- cuprite Cu2O, defect pair of substitutional N on the O site and substitutional Cl on the O site, charge 0, atom: Cu with 1 O at 1.88 Å, 1 N at 1.89 Å, 5 Cu at 2.43 to 2.48 Å and 1 Cl at 2.80 Å, part of the defect: PBEsol ΔSCF on r2SCAN geometries (remark: such values missed their lab check, which had only other elements) Cu 2p binding energy shift with respect to the pristine bulk 0.16 eV